Ti3TaRu2 [P4/mmm, no. 123] by PBEsol -> density of states within about 0.4 eV of the Fermi energy 0.647 states/eV per atom
Ni3Au2CuSn6 [P-3m1, no. 164] by r2SCAN -> density of states within about 0.4 eV of the Fermi energy 0.411 states/eV per atom